Calculated properties

Compound	Space group	System	Method	Remark	Result
amorphous Al2O3 with 7.2 OH per nm²	-	bis(tert-butylimido)bis(dimethylamido)molybdenum adsorbed on a full inhibitor layer of aniline (bound by aniline + OH* → C6H6N* + H2O; 4.5 per nm²), less one molecule per cell,, 1.11 nm² cell, gas at 10 Pa	transition-state theory on ωB97M-V//r²SCAN+rVV10	not checked against measurements; crowded by its periodic images; one patch of a glass that a learned potential made; the slab has a lower form; with estimated vibrations	log10 of the fractional coverage of physisorbed or chemisorbed intact molecules in equilibrium with the gas at 250 °C, not counting reactions -7.3
clean surface of InGaZnO4 in the amorphous phase	-	surface Zn atom (bonded to 3 O, and to Cl of the adsorbate; 1.7 Å below the adsorbate-free surface's top heavy atom) beside reacted SiHCl3 (split into Cl2HSi (on O and Zn) and Cl (on Ga)), surface concentration Γ = 0.86 nm⁻²	HSE06 ΔSCF on r²SCAN+rVV10 geometries	its lab check passed, but had no case like this; one small patch, and a learned potential made the glass; its calibration, in a metal, may not carry over; other products may be lower	Zn 2p3/2 BE (vs. E_vac of the adsorbate-free surface, one-point calibration to experiment) 1027.78 eV
gaseous AlOF	-	name: fluorooxoaluminium	binary-encounter-Bethe (BEB) theory on Hartree-Fock orbitals with an ωB97M-V threshold	not checked against measurements	maximum total electron-impact ionization cross section 5.44 Å²; electron kinetic energy at the ionisation cross-section peak (E_peak) 86 eV
polar orthorhombic (space group No. 29) HfO2 with Si on 6.25% of cation sites and uncompensated V_O on 3.12% of the O sublattice	-	stress-free, one Hf30Si2O62 SQS, homogeneous ferroelectric reversal along the tetragonal-mediated path	r²SCAN+rVV10	the tetragonal structure is distorted	volume per cation at the transition state 32.97 Å³; calculated bandgap energy (at the transition state) 1.88 eV
3C-carborundum	#216	V_Si-V_C pair, 3C polytype, charge -1, spin 1/2, about Cs symmetry, nucleus: Si with 4 C at 1.83 to 1.91 Å, 1.83 Å from the atom with the most spin, mean of 2 alike	r²SCAN on HSE06 geometries	the isotropic part lacks core polarization	isotropic part of the ²⁹Si hyperfine tensor 29.6 MHz; ²⁹Si dipolar hyperfine coupling T (A∥ = a_iso + 2T) 0.89 MHz
SiH4 on clean CoSi2(111) with a Si-Co-Si trilayer termination	-	coverage 0.91 per nm², reacted: split into SiH3 (on Co) and H (on Co and Si), 1 Si-H bond opened	rev-vdW-DF2	not checked against measurements; other products may be lower	reactive adsorption energy from the gas (negative if exothermic) -1.41 eV
polar orthorhombic (Pca21) ZrO2 with Y on 12.5% of the cation sites, Ti on 6.25% of the cation sites and compensating vacancies on 3.12% of the O sites	-	stress-free, one quasi-random Zr26Y4Ti2O62 cell	PBEsol	not checked against measurements; the polar phase is strongly distorted	a-axis lattice constant 5.215 Å; lattice constant b 5.094 Å; lattice parameter c 5.099 Å
attack by H3PO4(aq) on the SiON model cluster Si(OSiH3)(NH2)2-NHSiH3 with rupture of the Si–N bond	-	3 added explicit waters, c(etchant) = 1 mol/L, along the associative path	PBE0-D3(BJ)/SMD//B3LYP-D4	this method missed its lab check	G_rel of the reactant complex (RC) at 25 °C, with the infinitely separated reactants set to zero -6.2 kJ/mol; first transition-state free energy referenced to the reactants at infinite separation (silicon–oxygen bond formation, 25 °C) 6.3 kJ/mol; Gibbs free energy of the first intermediate (adduct) relative to the separated reactants at 25 °C -29.4 kJ/mol; ΔG of TS2 vs. separated reactants (H transfer, 25 °C) -32.3 kJ/mol; Gibbs free energy change from the separated reactants to the second intermediate, an adduct, at 25 °C -57.2 kJ/mol; Gibbs free energy of TS3 (Si-O bond formation) relative to the separated reactants at 25 °C -33.8 kJ/mol
reaction BC* → B* + C* on Al/Ni-terminated NiAl(110)	-	-	optB88-vdW//rev-vdW-DF2	not checked against measurements	ΔE of reaction with adsorbates at infinite separation 0.05 eV
bare Mo(110) slab	-	reaction Mo(C6H6)2 → C12H11Mo* + H* (by C-H scission) at a full inhibitor layer of aniline (bound by aniline → C6H6N* + ½ H2; 2.6 per nm²), supercell area of 1.54 nm²	rev-vdW-DF2//r²SCAN+rVV10	not checked against measurements; a structure isn't fully relaxed; the inhibitors move aside, over an unknown barrier	ΔE_rxn (separated reactants → adsorbed products) 1.19 eV
NH3 adsorbed on Ru(0001) precovered with 1.3 dmpd per nm²	-	1.59 nm² cell, dmpd: 2,4-dimethylpentadienyl	optB88-vdW//rev-vdW-DF2	the same calculation in rev-vdW-DF2 missed its lab check on clean surfaces	adsorption energy, with more negative values meaning stronger binding -0.87 eV
hydroxylated wurtzite ZnO(0001), with 5.6 bridging OH per nm²	-	band of the umbrella of CH3 bonded to Si (3 modes per cell) at the reacting site after the step O-H* + SiMe3(NMe2) → O-SiMe3* + HNMe2, 1.1 nm² cell	PBEsol	not checked against measurements; the slab has an unscreened polarization field; the product may have lower forms	out-of-plane IR intensity per cell 21 km/mol
*CH2NCH2 → *CH2NCH + *H on t-WSi2(112) (tetragonal phase, Si-terminated)	-	-	rev-vdW-DF2	-	C-H separation at the saddle point for the dissociating bond 1.56 Å; magnitude of the imaginary frequency at the transition state in the rigid-slab approximation 861 cm⁻¹; net Bader charge on the adsorbate in the activated complex -1.86 e; change in forward activation energy on including zero-point energy -0.18 eV
formation of SiBrCl2* and an adsorbed bromine atom from SiBr2Cl2* on silicon-terminated C49-type TiSi2(021) (Miller indices for a < c < b)	-	-	harmonic transition-state theory on rev-vdW-DF2	this method missed its lab check on barriers; the saddle is mainly another motion than the bond's breaking	log10(kf/s⁻¹) at 200 °C 7.4; log10(kf/s⁻¹) at 300 °C 8.3; log10(kf/s⁻¹) at 400 °C 9.0; log10 of the backward rate constant in site⁻¹ s⁻¹ at 300 °C and unit coverages -3.6; log₁₀ of the surface reaction probability per collision from the gas phase at 300 °C -5.5
a free-standing (101) film of 5 cation layers cut from tetragonal (P42/nmc) Hf0.5Zr0.5O2	-	indexed on a 3.6 × 3.6 × 5.2 Å cell, Hf and Zr in alternate planes, with 1 HCl taken up on each face per 45 Å² cell	one-shot HSE06 on r²SCAN+rVV10 orbitals and geometries	not checked against measurements; sensitive to the arrangement of H; the k-mesh can miss a band edge	ionization energy averaged over both surfaces 8.32 eV; depth of the conduction band minimum below the vacuum level, averaged over both faces 2.75 eV; calculated bandgap energy (counting any surface states) 5.57 eV
aluminium arsenide (AlAs)	-	point defect Ru_Al	HSE06	-	zero-phonon line (ZPL) for electron capture at q = +1 1.21 eV; relaxation energy for electron capture in charge state +1 0.23 eV; mean phonon energy of the q → q − 1 electron-capture transition with q = +1 31 meV; Huang–Rhys factor S (lower bound, electron capture, q = +1) 7.5; classical barrier for nonradiative electron capture in the +1 charge state 1.05 eV; emission peak energy for radiative electron capture in charge state +1 0.98 eV
hydroxylated α-cristobalite SiO2(101) with 4.9 single silanols per nm²	-	reaction O-Co(C5H5)* + H2O → O-Co(OH)* + CpH (co-reactant's ligand exchange; following O-H* + CoCp2 → O-Co(C5H5)* + CpH; the grafted Co is bonded to one O and one OH of the surface), surface supercell of 1.63 nm²	transition-state theory on RPBE//r²SCAN+rVV10	r2SCAN+rVV10 missed its lab check on barriers; a spin crossing wasn't calculated; its electronic state is in doubt; the products lie above the transition state; the reference surface isn't in its lowest form; the reference surface relaxed to a lower form	log10 of the surface reaction rate constant in s⁻¹, starting from the adsorbed state, at 100 °C -2.7; log10 of the surface reaction rate constant in s⁻¹, starting from the adsorbed state, at 200 °C 0.7; log10 of the surface reaction rate constant in s⁻¹, starting from the adsorbed state, at 300 °C 2.9; log10 of the surface reaction rate constant in s⁻¹, starting from the adsorbed state, at 400 °C 4.5
[CeCl(H2O)7]³⁺(aq)	-	square-antiprismatic geometry, singlet state	ωB97M-V/SMD//B3LYP-D4 with no outer waters	-	Ce IAO atomic charge 1.45 e; net charge on the Cl ligand from IAO population analysis -0.29 e; average intrinsic atomic orbital (IAO) charge per coordinated water molecule 0.26 e; intrinsic atomic orbital (IAO) charge of the most positive hydrogen 0.447 e
interstitial O in amorphous In-Ga-Zn-O with an In:Ga:Zn atomic ratio of 10:1:1	-	at a site where it rests at charge 0 as a peroxide ion, with O bonded to Ga at 1.86 Å, In at 2.40 Å, and O bonded to Zn at 2.19 Å, In at 2.20 Å, In at 2.22 Å, Fermi level at the conduction band minimum, against ½O2	HSE06	a learned potential made the glass; not checked against measurements, and a related check on crystals missed; one site in one model	defect formation energy, q = 0 1.01 eV; defect formation energy, q = -2 -0.82 eV
Bi_ad on free-standing ML 2H-WSe2	-	-	r²SCAN+rVV10	-	ground-state charge for electron chemical potential at midgap 0.00 e
rhombohedral LaAlO3	R-3c	interstitial Pt	r²SCAN with HSE06 band edges	a lower state may be missing; a further charge may be stable	lowest value of q among the stable charge states 0.00 e
diamond cubic Si	Fd-3m	Ag on Si's site, net spin 2 μB at charge +1 and 1 μB at charge 0	r2SCAN	the spin is unsure; such values missed their lab check	full width at half maximum of the emission band at 0 K for electron capture at charge +1 0.05 eV
T-phase (P42/nmc) HfO2 (001) film with 6 layers of metal ions and vacuum on both sides	-	hkl in the 3.6 × 3.6 × 5.2 Å cell setting, O → 2 F substitution at a coverage of 1 per 25 Å² on each surface	r²SCAN+rVV10	not checked against measurements; the film left that phase as it relaxed, and what it became depends on the search	mean metal–ligand bond distance ⟨d⟩ in metal layer 1 numbered from the surface and averaged over the two faces 2.081 Å; mean metal–ligand bond distance ⟨d⟩ in metal layer 2 numbered from the surface and averaged over the two faces 2.128 Å; mean metal–ligand bond distance ⟨d⟩ in metal layer 3 numbered from the surface and averaged over the two faces 2.131 Å
*CH3CH(CH2)NC + *O → *CH3C(CH2)NC + *OH on Ni(111)	-	-	harmonic transition-state theory on r²SCAN+rVV10//rev-vdW-DF2	the same calculation in rev-vdW-DF2 missed its lab check on barriers	log10 of the site-normalized forward rate constant in s⁻¹ at unit coverages, 200 °C 4.6; log10 of the site-normalized forward rate constant in s⁻¹ at unit coverages, 300 °C 6.0; log10 of the site-normalized forward rate constant in s⁻¹ at unit coverages, 400 °C 7.0; log10 of the backward rate constant in site⁻¹ s⁻¹ at 300 °C and unit coverages 2.3